Computed values

According to PBEsol, tetragonal LuTlTe2 (space group I4/mcm, No. 140) has a formation energy of -0.7 eV/atom. At the PBE level, In2AsSb (space group P-4m2) shows a formation energy of 0.0 eV/atom. At the LAK level, GeSiO4 (space group F-43m) shows a formation energy of -2.4 eV/atom. According to AM05, B3PSb2 (space group P3m1) (remark: doubtful: it includes the strain energy of another functional's geometry) has a formation energy of 0.2 eV/atom. Measurements on InSb (zincblende, F-43m) find a formation enthalpy of -30.5 kJ/mol (300 K). At the revTPSS level, rock-salt InSb (space group Fm-3m) shows a formation energy of 0.0 eV/atom. According to PBE+D3(BJ), rhombohedral ordered CdSe0.5Te0.5 (space group R3m, No. 160) has a formation energy of -0.4 eV/atom. At the MACE-MPA-0 (machine-learned potential) level, cubic YLuO3 (space group Pm-3m, No. 221) shows a formation energy of -3.1 eV/atom. According to r2SCAN, triclinic Hf2N2O (space group P-1, No. 2) has a formation energy of -2.5 eV/atom. According to MACE-MPA-0 (machine-learned potential), tetragonal Mn6ZnSnC2 (space group P4/mmm, No. 123) has a formation energy of -0.1 eV/atom. At the PBEsol level, tetragonal SrPbTi2O6 (space group P4/mmm, No. 123) shows a formation energy of -2.8 eV/atom. According to PBEsol, tetragonal InLiS (space group P4/mmm, No. 123) has a formation energy of -0.6 eV/atom. According to PBE+D3, InB6Sb7 (space group Fmm2) has a formation energy of 0.9 eV/atom. At the TPSS level, tetragonal Fe2Co2PtNi (space group P4/mmm, No. 123) (remark: doubtful: it includes the strain energy of another functional's geometry) shows a formation energy of 0.0 eV/atom. According to PBE, orthorhombic FeCoPtNi (space group Pmmm, No. 47) has a formation energy of -0.1 eV/atom. At the PBEsol level, trigonal FeCoO2 (space group P3m1, No. 156) shows a formation energy of -0.7 eV/atom. At the TPSS level, cubic Au3Cd (space group Fm-3m, No. 225) shows a formation energy of -0.1 eV/atom. According to LDA, HgZnS2 (space group P3m1) (P3m1 order with 12% unlike pairs) (remark: doubtful: it includes the strain energy of another functional's geometry) has a formation energy of -0.6 eV/atom. At the SevenNet-l3i5 (machine-learned potential) level, tetragonal CaLaScO4 (space group I4mm, No. 107) shows a formation energy of -2.8 eV/atom. According to r2SCAN, orthorhombic ordered AlP0.5As0.5 (space group Pmn21, No. 31) has a formation energy of -0.7 eV/atom. At the r2SCAN level, a sheet of InGaS2 (remark: doubtful: it includes the strain energy of another functional's geometry) shows a formation energy of -0.7 eV/atom. According to LDA, CuIn3 (space group Immm) (remark: doubtful: it includes the strain energy of another functional's geometry) has a formation energy of 0.1 eV/atom. At the r²SCAN+rVV10 level, trigonal TaSn3S7Se (space group P3m1, No. 156) shows a formation energy of -0.7 eV/atom. At the PBE+D3(BJ) level, trigonal ordered Sn0.5Si0.5S0.5Se1.5 (space group P3m1, No. 156) shows a formation energy of -0.3 eV/atom. At the PET-MAD-S 1.6+D3(BJ) (machine-learned potential) level, orthorhombic ordered CsCdCl1.5Br1.5 (space group Pmm2, No. 25) shows a formation energy of -1.7 eV/atom. According to PET-OMat-S (machine-learned potential), tetragonal YSc2InN4 (space group I4/mmm, No. 139) has a formation energy of -1.3 eV/atom. At the SevenNet-l3i5 (machine-learned potential) level, tetragonal ScBa2NbO6 (space group P4/mmm, No. 123) shows a formation energy of -3.0 eV/atom. According to AM05, tetragonal HfNbGe2O8 (space group I-4, No. 82) (remark: doubtful: it includes the strain energy of another functional's geometry) has a formation energy of -2.3 eV/atom. According to PET-OMAD-S (machine-learned potential), monoclinic In3Ga3NSb5 (space group Cm, No. 8) has a formation energy of 0.0 eV/atom. At the PBE level, Ni3Zn3Pb2 (space group Pmm2) shows a formation energy of 0.1 eV/atom. At the PET-OMat-S (machine-learned potential) level, tetragonal CaGa2Si2 (space group P4mm, No. 99) shows a formation energy of -0.1 eV/atom. According to LDA, VRuO4 (space group Cmmm) has a formation energy of -2.1 eV/atom. At the LDA level, Co3Ni4Sn4 (space group P3m1) (remark: doubtful: it includes the strain energy of another functional's geometry) shows a formation energy of -0.1 eV/atom.